| crystal | case | method | remark | log10 of the rate constant in cm³ molecule⁻¹ s⁻¹ (100 °C, high-pressure limit) | log10 of the rate constant in cm³ molecule⁻¹ s⁻¹ (200 °C, high-pressure limit) | log10 of the rate constant in cm³ molecule⁻¹ s⁻¹ (300 °C, high-pressure limit) | log10 of the rate constant in cm³ molecule⁻¹ s⁻¹ (400 °C, high-pressure limit) |
|---|---|---|---|---|---|---|---|
| gas-phase protolysis Pt(CH3)2(cod) + (CH3)3CNH2 → Pt((CH3)3CNH)(CH3)(cod) + CH4 | cod: 1,5-cyclooctadiene | transition-state theory with Eckart tunneling on r2SCAN-D4//ωB97X-D3(BJ) | the same calculation in ωB97M-V missed its lab check on rates | -36.0 | -32.1 | -29.3 | -27.3 |